Calculated properties

RuAl (110) (Pm-3m) on AlAs (110) (F-43m)
functional: r²SCAN+rVV10 with HSE06 band edges
remark: this method failed a lab check: a barrier's change between two metals on one substrate
n-type Schottky barrier height: 0.79 eV
p-type Schottky barrier height: 1.19 eV

Te_N at the ZrB2(0001)/GaN(0001) interface, incorporated dose: 2.85x10^14 at/cm2
functional: r²SCAN
remark: the cell has a built-in field; a lone dopant may differ; an idealized interface; this method failed its lab check on Si and Ge
Schottky barrier height for electrons, φBn: 0.46 eV
ΦBp: 1.89 eV